First-principles data

Compound & Symmetry & Theory & Result \\
\hline
LaMg$_4$Zn$_2$ & #136 & r²SCAN & principal EFG component V$_{zz}$ at the La site 0.95 ×10²¹ V/m²; η$_Q$(La) 0.58; La quadrupolar coupling constant C$_Q$ (absolute value) 4.71 MHz; highest La NQR frequency 0.975 MHz; principal EFG component V$_{zz}$ at the Mg site 0.38 ×10²¹ V/m²; η$_Q$(Mg) 0.77 \\
Ac(NO$_3$)$_2$Br & #15 & HSE06 & calculated band gap 4.36 eV \\
BaSrMg2 & P4/mmm & r²SCAN & elastic constant C$_{11}$ 38.5 GPa; elastic constant C$_{12}$ 2.7 GPa; elastic constant C$_{13}$ 14.0 GPa; elastic constant C$_{33}$ 25.3 GPa; elastic constant C$_{44}$ 19.0 GPa; elastic constant C$_{66}$ 5.2 GPa \\
TbCoGe & #62 & r²SCAN & Fermi-level DOS projected onto Tb 5d orbitals (per eV per Tb atom) 0.69; Fermi-level DOS projected onto Co 3d orbitals (per eV per Co atom) 1.15; Fermi-level DOS projected onto Ge 4s orbitals (per eV per Ge atom) 0.026; Fermi-level DOS projected onto Ge 4p orbitals (per eV per Ge atom) 0.41 \\